We ran r2SCAN+rVV10 on a surface Si atom (bonded to 4 Ni and Si, and to Al of the adsorbate; 0.2 Å above the adsorbate-free surface's top heavy atom) beside intact adsorbed AlMeCl2 on pristine (010) facet of Pnma NiSi (smallest lattice constant b) (coverage 0.89 × 10¹⁴ cm⁻²) (remark: the thin slab distorts; the surface is metastable, as it has a lower form; at best metastable, as a reacted form is lower) and found that its min. Si-Ni bond distance is 2.29 Å, its largest bonded Si–Ni distance is 2.47 Å, its silicon–silicon bond length is 2.50 Å and its bond length between surface Si and adsorbate Al is 2.49 Å. When gaseous W(CO)5(py) (name: pentacarbonyl(pyridine)tungsten) is calculated with ωB97M-V//ωB97X-D3(BJ), the proportion of W 5d character in the vertically ionised molecular orbital is 61 %, the proportion of O 2p character in the vertically ionised molecular orbital is 19 %, the proportion of C 2p character in the vertically ionised molecular orbital is 17 % and the r_rms of the orbital vacated on vertical ionisation is 2.0 Å.